Simulation summary

Sn on W's site in amorphous W39Si23N38, mean over sites / RPBE on r2SCAN geometries (remark: not checked against measurements; a learned potential made the glass; some hops end in hardly any well; only 1 site gave a value; sites were chosen for an easy hop of the host's atom) / activation energy of the vacancy hop relative to that of W itself (difference in barriers minus vacancy binding): -0.08 eV
substitutional Be on the W site in amorphous W₃₆Si₁₄N₅₀, site-averaged / r2SCAN meta-GGA (remark: not checked against measurements; a learned potential made the glass; some hops don't start from their lowest state; some hops differ from the host atom's; other atoms move most in some hops; sites were chosen for an easy hop of the host's atom) / activation energy of the vacancy hop relative to that of W itself (difference in barriers minus vacancy binding): -0.88 eV